Simulation summary

crystal & space group & system & theory & calculated band gap [eV] \\
\hline
PaO2F & P21/c & - & HSE06 & 4.8 \\
YPtSi & Pnma, No. 62 & spin polarisation off & PBE & 0.0 \\